germanium [P4$_2$/mnm] / r2SCAN shifted to the HSE06 gap / refractive index at long wavelengths 3.52 / electronic permittivity 12.4 / refractive index at 589 nm 5.13 / birefringence at long wavelengths 0.150 / birefringence at 589 nm 0.137 / onset of direct absorption at 1 per μm 1.72 eV [expt.: Ge (amorphous): refractive index 4 (long-wavelength limit); Ge (diamond, Fd-3m): electronic permittivity 16 (298 K)]
Na$_3$La$_5$Cl$_{18}$ [P$\bar{6}$] / r2SCAN+rVV10 shifted to the HSE06 gap / refractive index at long wavelengths 1.84 / electronic permittivity 3.38 / refractive index at 589 nm 1.87 / birefringence at long wavelengths 0.024 / birefringence at 589 nm 0.026 / Abbe number 41
Gd(SO$_4$)(OH) [P2$_1$/c] / r2SCAN shifted to the HSE06 gap / refractive index at long wavelengths 1.69 / electronic permittivity 2.85 / refractive index at 589 nm 1.70 / birefringence at long wavelengths 0.017 / birefringence at 589 nm 0.018 / Abbe number 92
Rb$_2$Gd$_4$Cu$_4$S$_9$ [C2/m] / r2SCAN shifted to the HSE06 gap / refractive index at long wavelengths 2.50 / electronic permittivity 6.24 / refractive index at 589 nm 2.72 / birefringence at long wavelengths 0.116 / birefringence at 589 nm 0.170 / onset of direct absorption at 1 per μm 2.64 eV
TlErP$_2$Se$_6$ [P2$_1$] / r2SCAN+rVV10 shifted to the HSE06 gap / refractive index at long wavelengths 2.78 / electronic permittivity 7.72 / refractive index at 589 nm 3.08 / birefringence at long wavelengths 0.093 / birefringence at 589 nm 0.099 / onset of direct absorption at 1 per μm 2.43 eV
AlCr$_3$VS$_8$ [R3m] / r2SCAN shifted to the HSE06 gap / refractive index at long wavelengths 2.92 / electronic permittivity 8.55 / refractive index at 589 nm 3.22 / birefringence at long wavelengths 0.097 / birefringence at 589 nm 0.223 / onset of direct absorption at 1 per μm 1.47 eV
Ra$_2$CaTe$_3$ [P$\bar{3}$m1] / r2SCAN+rVV10 shifted to the HSE06 gap / refractive index at long wavelengths 2.35 / electronic permittivity 5.51 / refractive index at 589 nm 2.54 / birefringence at long wavelengths 0.021 / birefringence at 589 nm 0.039 / onset of direct absorption at 1 per μm 2.86 eV
dittmarite-type NH$_4$CoPO$_4$·H$_2$O / r2SCAN+U+rVV10 shifted to the HSE06 gap / refractive index at long wavelengths 1.62 / electronic permittivity 2.64 / refractive index at 589 nm 1.64 / birefringence at long wavelengths 0.031 / birefringence at 589 nm 0.032 / Abbe number 65